Q: What does r²SCAN+SOC give for tetragonal AgRhPt2Al4 [P4mm]?
A: The formation energy per atom is -0.77 eV per atom.

Q: What does HSE give for orthorhombic CaMn2NAs [Cmcm] (remark: doubtful: it relaxed to a cell whose proportions differ from the given one's by over 8%)?
A: The highest spin moment of any atom is 3.750 Bohr magnetons.